Computed values

| formula | space group | system | functional | remark | result |
|---|---|---|---|---|---|
| Re2C | P63/mmc | neutral C vacancy, 24-atom cell | GGA-PBEsol | - | near-Fermi-level density of states (DOS, window half-width ≈ 0.4 eV) 0.377 states/eV per atom |
| MnNiO2 | P4/mmm | (110) surface, 4.4 Å film | GGA-PBE | not the ground state | mean nearest-neighbor separation 2.111 Å; slab thickness between the outermost nuclei 2.285 Å; shortest interatomic distance 2.110 Å |